DFT results

Within DFT-PBEsol, a (110)-cut slab of Ti2VSn (slab thickness of about 12 Å, indexed in the ordered cell, Sn atoms nearest the surface replaced with Ge) is found to have a work function of 4.3 eV.
The (11-20) surface of ScZr2Rh4Zn in R-3m (11.2 Å film) was studied in DFT (r2SCAN), where its work function equals 4.2 eV.
The (100) surface of Nb2Se in C2/m (6.9 Å film) was studied in r2SCAN+SOC, where its work function equals 3.8 eV.
Within WC, the (110) ordered LaP0.5As0.5 surface in P4/mmm (t_film = 12.1 Å) is found to have a work function of 3.5 eV.
the (0001) Co3Ga4 surface in R-3m (t_film = 6.4 Å) was studied in DFT-PBEsol, where its work function equals 4.6 eV.
Within DFT (r2SCAN), the (110) Rh8In surface in I4/mmm (t_film = 11.5 Å) is found to have a work function of 5.0 eV.
Within hybrid DFT (HSE06), the (11-20) surface of HgAsP in R3m (3.5 Å film) is found to have a work function of 4.3 eV.
Within DFT (LDA), the (100) SrCa2Ga2 surface in I4/mmm (t_film = 14.5 Å) is found to have a work function of 2.9 eV.